DFT results

With rev-vdW-DF2//r2SCAN+rVV10, we obtain for the reaction MoO2Cl2 → MoO2Cl* + Cl* at a full inhibitor layer of 1,3-diisopropylimidazol-2-ylidene (bound by IiPr → C9H15N2* + ½ H2; 1.7 per nm²) on bare TiN(100) (1.78 nm² cell) (remark: not checked against measurements; its electronic state is in doubt) a ΔE_rxn (separated reactants → adsorbed products) of -2.88 eV. With optB88-vdW//r2SCAN+rVV10, we obtain for the reaction O-H* + MoF6 → O-MoF5* + HF on amine-functionalized monoclinic HfO2(001) bearing 3.8 bridging NH2 and 3.8 bridging OH groups per square nanometer (1.06 nm² cell) (remark: not checked against measurements; the slab has a lower form) a ΔE_rxn (separated reactants → adsorbed products) of -0.75 eV, a reaction energy from the separated reactants to the separated products of -0.11 eV and an energy cost of desorbing the volatile by-product of 0.64 eV. With HSE06-D3(BJ)//r2SCAN+rVV10, we obtain for the reaction Ru(tmm)(CO)3 → Ru(tmm)(CO)2* + CO (Ru(tmm)(CO)3 = tricarbonyl(trimethylenemethane)ruthenium) on dimerized Si(100)-(2×1) slab bearing one NH2 per dimer along one side of the row and one H per dimer along the other (1.18 nm² cell) (remark: not checked against measurements) a ΔE_rxn (separated reactants → adsorbed products) of 0.30 eV, a reaction energy from the separated reactants to the separated products of 0.51 eV and an energy cost of desorbing the volatile by-product of 0.21 eV. Calculations on the reaction PH2(tBu) → PH(tBu)* + H* (PH2(tBu) = (tert-butyl)phosphine) on Ge(100)-(2×1):H with one H per dimer atom (1.28 nm² cell) with ωB97M-V//r2SCAN+rVV10 (remark: not checked against measurements) yield a ΔE_rxn (separated reactants → adsorbed products) of -0.46 eV.